Calculated properties

rhombohedral FeCrO₂(OH)₂(101̄7) (space group R3m)
functional: r2SCAN+rVV10
remark: may be polar
specific surface energy: 1.2 J m-2

hexagonal Mo₂Zn₃Ga(202̄1) (space group P6₃/mmc)
functional: DFT (r2SCAN)
specific surface energy: 1.9 J m-2

rhombohedral InTe (indium monotelluride) (space group R3m), (011̄8) face
functional: r2SCAN+rVV10
remark: may be polar
specific surface energy: 0.4 J m-2

orthorhombic CrO₃ (chromium trioxide) (space group Pnma), (111) face, ISPIN = 1
functional: r2SCAN+rVV10
remark: perhaps lowered by a distortion
specific surface energy: 0.4 J m-2

orthorhombic NbCuGaAl(111) (space group Pmmm)
functional: DFT (r2SCAN)
specific surface energy: 1.9 J m-2

CdSe (space group Pa-3), (201) surface
functional: DFT (r2SCAN)
specific surface energy: 0.4 J m-2

Y2Mg3Ru (space group P4/mmm), (001) surface
functional: DFT (r2SCAN)
specific surface energy: 0.8 J m-2

monoclinic Sr₂Pd₉Sb₃(111̄) (space group C2/c)
functional: DFT (r2SCAN)
specific surface energy: 1.0 J m-2

orthorhombic Co₃AlSi₅(031) (space group Imm2), ISPIN = 1
functional: DFT (r2SCAN)
specific surface energy: 1.7 J m-2

Al2TeO6 (space group Pbcn), (010) surface
functional: DFT (r2SCAN)
specific surface energy: 1.5 J m-2

Cs3BiTe3 (space group C2/c), (101) surface
functional: r2SCAN+rVV10
specific surface energy: 0.2 J m-2

SiB4CP4 (space group R3m), (01-15) surface
functional: DFT (r2SCAN)
remark: may be polar
specific surface energy: 2.5 J m-2

VMn2Co3Ge3 (space group Amm2), (102) surface
functional: DFT (r2SCAN)
specific surface energy: 1.6 J m-2

CsTaB2O6 (space group Pmn21), (010) surface
functional: r2SCAN+rVV10
specific surface energy: 0.6 J m-2

tetragonal GeSi₃C₄(001) (space group P4̄m2)
functional: DFT (r2SCAN)
remark: may be polar
specific surface energy: 2.5 J m-2

triclinic TlBaLaSc₂Se₂S₄(101̄) (space group P1̄)
functional: DFT (r2SCAN)
specific surface energy: 0.4 J m-2